## tetragonal Al2ScN3 (space group #119), -0.75% [100] uniaxial strain
TPSS results
calculated direct band gap: 2.371 eV

## orthorhombic ZnCdMgTe3 (space group #44)
PBEsol results
calculated direct band gap: 1.234 eV